{"compound": "activated complex in the gas-phase protolytic reaction between RhF₆ and HI that yields RhF₅I and HF", "system": "quartet path, step 2 of 2", "method": "ωB97X-D3(BJ)", "length of the Rh–F bond that is cleaved in the reaction [Å]": 2.51, "bond order (Mayer) of the Rh–F bond broken on going from reactants to products": 0.23, "length of the H–I bond that is cleaved in the reaction [Å]": 4.08, "bond order (Mayer) of the H–I bond broken on going from reactants to products": 0.00, "r_Rh–I (bond formed during the reaction) [Å]": 3.40, "Mayer bond order for the rhodium–iodine bond established in the course of the reaction": 0.22}